Computed values

formula & symmetry & method & calculated smallest direct band-gap energy E$_{g}$,dir [eV] \\
\hline
Cs$_{3}$As$_{11}$ (cesium arsenide) & No. 5 & HSE06 & 1.97 \\